Compound & System & Functional & Remark & TS energy relative to separated reactants [eV] & Activation barrier from the adsorbed state [eV] & Change in transition-state energy due to the inhibitor (inhibited − uninhibited, most favorable site on each) [eV] & Energy of the adsorbed products relative to the separated reactants [eV] \\
\hline
amorphous SiO2 with 4.1 OH per nm² & reaction O-H* + Ru(tmm)(CO)3 → O-Ru(CO)3(tmm·H)* (Ru(tmm)(CO)3 = tricarbonyl(trimethylenemethane)ruthenium) at a full inhibitor layer of tris(dimethylamino)(methyl)silane (bound by SiMe(NMe2)3 + H* → SiC5H15N2* + C2H7N; 1.4 per nm²), less one molecule per cell,, 1.45 nm² cell & r2SCAN+rVV10 & not checked against measurements; one patch of a glass that a learned potential made; the slab has a lower form & 0.30 & 1.10 & 0.14 & -1.24 \\